Calculated properties

| Compound | Space group | Functional | E_f [eV atom⁻¹] |
|---|---|---|---|
| SrTeSe₃ | No. 19 | r²SCAN+rVV10 | -0.97 |
| In2W3O12 | Pbcn | HSE06 | -2.02 |
| Zr₂₅Pd₃Ge₁₂ | No. 40 | r²SCAN | -0.78 |
| MgRu | No. 129 | r²SCAN | -0.01 |
| wurtzite-stannite Cu₂ZnSiSe₄ | - | HSE06 | -0.55 |
| Cr₂MnC₂ | No. 62 | r²SCAN | -0.02 |
| Sr₆Ga₂O₈(NH₂)F | No. 5 | r²SCAN | -2.47 |
| GeV2O6 | P-1 | r²SCAN+U | -2.22 |
| BaPbSe2 | Fd-3m | r²SCAN | -1.51 |
| V₂W₁₀N₁₃ | No. 139 | r²SCAN | -0.59 |
| InHf₂GeTe₂ | No. 164 | r²SCAN+rVV10 | -0.68 |
| X2-Lu2SiO5 | C2/c | r²SCAN | -3.62 |
| Cs₂BeTi₃O₈ | No. 7 | r²SCAN | -2.96 |
| TiNiCuSn | No. 216 | r²SCAN | -0.28 |
| YAl₁₅N₁₆ | No. 111 | r²SCAN | -1.55 |
| Na₂ZnGeO₄ | No. 82 | r²SCAN | -1.88 |
| Cd7ZnTe8 | F-43m | r²SCAN+rVV10 | -0.51 |
| TlIn3Ge4O14 | R-3m | r²SCAN | -1.72 |
| TiAs₂O₇ | No. 5 | HSE06 | -1.80 |
| Fe₂W₄O₁₁Te₂ | No. 65 | r²SCAN | -1.79 |
| ordered PdTe₁.₅S₀.₅ | No. 8 | r²SCAN+rVV10 | -0.30 |
| K₂Li₃GaSe₄ | No. 72 | HSE06 | -1.29 |
| Ni₅AlGe₃ | No. 193 | r²SCAN | -0.19 |
| Fe₂CoAs | No. 216 | r²SCAN | -0.01 |